Computed values

[optB86b-vdW] ZrTiMoCu (F4̄3m): density of electronic states g(E) within roughly 0.4 eV on either side of the Fermi level = 0.787 states/eV per atom
[PET-OMat-S (machine-learned potential)] La6Rh4Pd (I-42m), Ni substituting for Pd, 1 in 4: energy of substitution = 0.91 eV
[LDA] FeGe₃ (P1̄), V_Ge⁰ center (site 2 of 3), 32-atom cell, Fe-rich growth conditions (remark: doubtful: it includes the strain energy of another functional's geometry): ΔEf = 0.96 eV
[HSE12] IrRhZnGa(110) surface (F4̄3m), t_film = 8.5 Å (remark: doubtful: it includes the strain energy of another functional's geometry): surface energy σ = 2.08 J m-2